Calculated properties

[r²SCAN] tantalum(IV) carbide in Fm-3m, No. 225, tungsten diffusing by the vacancy mechanism, Ta-substitutional, in a pair with V_Ta, rich limits at Δμ_i = 0 or zero vacancy formation energy, whichever is reached first, without other compounds (remark: this method missed its lab check; diffusion in real samples may be far faster): activation energy of diffusion with equilibrium vacancies (Ta-rich) = 7.45 eV, activation energy of diffusion with equilibrium vacancies (C-rich) = 6.82 eV
[LDA] Ca-Si co-doped wurtzite AlN with 8.33% Ca and 8.33% Si on the cation sites, ε = +3% (biaxial), (0001) film, Al40Ca4Si4N48 SQS supercell, collective wurtzite-to-wurtzite inversion via the layered-hexagonal geometry (remark: not checked against measurements): switching barrier = 210.3 meV per formula unit, energy of the reversed state relative to the start, with the dopants left in place = 3.1 meV per formula unit, spontaneous polarization (half the charge switched along c) = 118.5 μC/cm²
[DLPNO-CCSD(T)/CBS//B3LYP-D4 plus ωB97M-V/SMD solvation with no outer waters] reduction [Pt(OH)5(H2O)]⁻ + 2 H⁺ + 2 e⁻ → [Pt(OH)3(H2O)]⁻ + 2 H2O in aqueous solution (remark: the same calculation in ωB97M-V/SMD missed its lab check; the method's mean absolute error on like measurements is 0.29 V): standard reduction potential vs SHE = 0.91 V
[r²SCAN] GaN in P63mc, wurtzite structure, in uniaxial strain normal to (11-20), lateral lattice held: lowest phonon frequency (over a small supercell's wavevectors without the translations, negative if imaginary, at 21% tensile strain) = 2.30 THz
[r2SCAN on r2SCAN+rVV10 geometries] amorphous InGaZnO4 with 6.9 OH groups/nm², C atom (bonded to 2 H, C and In; one of 3 alike) of intact adsorbed InEt3, adsorption density 0.86 nm⁻² (remark: one small patch, and a learned potential made the glass; the surface is metastable, as it has a lower form): Bader charge of C (ground state) = -0.27 e, Bader charge of C (with the core hole, counting its charge) = -1.13 e, adsorbate's gain of Bader electrons with the core hole (which overstates the charge transfer) = 0.07, range of the initial-state C 1s shifts over the like atoms (highest less lowest) = 0.25 eV
[detailed balance with unit sticking on r2SCAN+rVV10//rev-vdW-DF2] Si-terminated IrSi(011) slab (axes b < a < c) carrying adsorbed CH4 (remark: the same calculation in rev-vdW-DF2 missed its lab check on binding energies): log10 of the desorption rate constant in s⁻¹ (200 °C) = 10.8, log10 of the desorption rate constant in s⁻¹ (300 °C) = 11.0, log10 of the desorption rate constant in s⁻¹ (400 °C) = 11.0
[r²SCAN] alpha-aluminium trifluoride in R-3c, No. 167, molybdenum in an interstitial position: distance from the Mo atom to its nearest neighbour, F (charge +4) = 1.97 Å, distance from the Mo atom to its nearest neighbour, F (charge +3) = 2.06 Å, distance from the Mo atom to its nearest neighbour, F (charge +2) = 2.07 Å, distance from the Mo atom to its nearest neighbour, F (charge +1) = 2.13 Å, distance from the Mo atom to its nearest neighbour, F (charge 0) = 2.06 Å, distance from the Mo atom to its nearest neighbour, F (charge -1) = 2.11 Å
[harmonic transition-state theory on rev-vdW-DF2] HCHO(a) → CH2(a) + O(a) on the Ru(0001) facet (remark: this method missed its lab check on barriers): log10 of the forward rate constant in s⁻¹ (200 °C) = 5.0, log10 of the forward rate constant in s⁻¹ (300 °C) = 6.5, log10 of the forward rate constant in s⁻¹ (400 °C) = 7.6, log10 of the backward rate constant in s⁻¹ (300 °C, per site at unit coverages) = -4.6, log10 of the reaction probability per collision from the gas (300 °C) = 0.0
[transition-state theory on r2SCAN+rVV10 with RPBE's prefactor] Sb adatom on Co(0001) (remark: this method missed its lab check on barriers; the program warned about an electronic state; only a scale, as the barrier is under 3 kT): rate per path of hopping in the easiest direction (25 °C) = 9.7e+10 s⁻¹, rate per path of hopping in the easiest direction (100 °C) = 1.6e+11 s⁻¹, rate per path of hopping in the easiest direction (250 °C) = 2.8e+11 s⁻¹, rate per path of hopping in the easiest direction (400 °C) = 3.8e+11 s⁻¹
[r2SCAN ΔSCF on r2SCAN+rVV10 geometries] clean TiN(100) surface, N atom (bonded to 2 C) of intact adsorbed 1,2,4-triazole, adsorption density 0.86 nm⁻² (remark: its lab check passed, but had no case like this; a charge-transfer final state, so the main line may lie higher): core-level N 1s binding energy (from the Fermi level, calibrated to one measured line) = 399.81 eV, core-level N 1s binding-energy shift (relative to the substrate's own line) = 2.59 eV, final-state (screening) part of the N 1s shift (relative to the substrate's own line) = 1.28 eV
[detailed balance with unit sticking on RPBE//rev-vdW-DF2] CH3NCH2 on Al/Co-terminated CoAl(110) (remark: the same calculation in rev-vdW-DF2 missed its lab check on binding energies): log10 of the desorption rate constant in s⁻¹ (200 °C) = 8.4, log10 of the desorption rate constant in s⁻¹ (300 °C) = 10.0, log10 of the desorption rate constant in s⁻¹ (400 °C) = 11.2
[r2SCAN + a wind-force scattering model] copper in Fm-3m, No. 225, exchange of a solute Ir atom with a neighboring Cu vacancy, 2.53 Å hop along (0, 0.5, 0.5) in fractional coordinates (remark: this method missed its lab check): electron-wind coefficient K, the wind's effective charge times the resistivity (negative if pushed along the electron flow) (current along the jump) = -491 μΩ cm